HgAg2GeTeS3 [#1] | PBEsol+D3(BJ) (remark: doubtful: it includes the strain energy of another functional's geometry) | energy of mixing from Ag2HgGeTe4 and Ag2HgGeS4 in the I-4 structure 9.087 meV/atom